HISS gives an O vacancy with added Cl near the interface of amorphous Al2O3 on bixbyite In2O3(001) (5.2 Å into the amorphous Al2O3 from interface 1) (remark: one site in one model; shallow levels aren't counted) a stable net charge for E_F anywhere between E_v and E_c of bixbyite In2O3 of 1 e.